auricupride (Cu₃Au), +0.75% shear strain between [110] and [001] by DFT (PBEsol) → D(E) averaged from about 0.2 eV below to about 0.2 eV above EF 0.284 states/eV per atom, average Fermi velocity 8.287 10⁵ m/s, energy relative to the unstrained structure 0.137 meV per atom, shear stress 0.576 GPa